Calculated properties

Formula, Symmetry, Case, Functional, Calculated energy gap [eV]
orthorhombic PdGe, -, "(001) slab, 6.2 Å thin film", PBE, 0.00
ZnCdHg2I8, "I-42m, no. 121", -, LDA, 1.53